Calculated properties

## CsAgF3 (space group I4/mcm), -3.6% biaxial strain in the (100) plane
GGA-PBE results
computed energy band gap: 0.00 eV

## W3MoS8 (space group P-6m2), at 8 GPa
CHGNet 0.3.0+D3(BJ) (machine-learned potential) results
average volume per atom: 15.9 A^3/atom

## Pd7Cu3 (space group C2)
GGA-PBE results
average volume per atom: 14.5 A^3/atom

## indium(II) selenide, two-dimensional structure, -0.75% biaxial strain in its plane
PET-OMat-S (machine-learned potential) results
E(ε) − E(0): 0.805 meV atom⁻¹
average in-plane stress (tensile positive): -0.479 N/m

## B4N3P (space group Cm), +1.5% biaxial strain in the (001) plane
GGA-PBEsol results
average volume per atom: 7.4 A^3/atom

## Ge2BiSb3Te8 (space group Cm), at 3 GPa
r²SCAN results
first-shell Sb bond distance (max.): 3.207 Å
volume change: -7.250 %

## HfZr2TiN4 (space group Pmm2)
rSCAN results
remark: doubtful: it includes the strain energy of another functional's geometry
enthalpy of formation: -1.97 eV per atom

## Mg3Zn2CdO6 (space group Pm), -0.8% uniaxial strain along [010]
HSE06@PBE results
computed lowest direct band-gap energy E_dir: 2.776 eV

## HfTa2O6 (space group P-3m1), on the lattice of HfZr2O6
GGA-PBEsol results
average nearest-neighbor distance: 2.172 Å
mean Ta-site bond distance (CN = 8): 2.179 Å

## Ta5N6 (space group P6_3/mcm), +0.5% uniaxial strain along [11-20]
GGA-PBE results
unit cell dimension a: 5.219 Å
lattice constant c: 10.44 Å
crystallographic density D_x: 13.29 g/cc
average nearest-neighbor distance: 2.154 Å
shortest N–X distance (X in the first shell): 2.140 Å
first-shell N bond distance (max.): 2.210 Å
measured: unstrained Ta5N6 (hexagonal, P63/mcm): a = 5.213, c = 10.426 Å

## HfSnSi2O8 (space group I-4m2), -1.2% biaxial strain in the (001) plane
GGA-PBE results
unit cell dimension a: 6.529 Å
lattice constant c: 6.103 Å
crystallographic density D_x: 6.145 g/cc
average nearest-neighbor distance: 1.716 Å
shortest Si–X distance (X in the first shell): 1.637 Å
first-shell Si bond distance (max.): 1.643 Å

## HfTaC2 (space group P4/mmm)
DFT-LDA results
enthalpy of formation: -0.92 eV per atom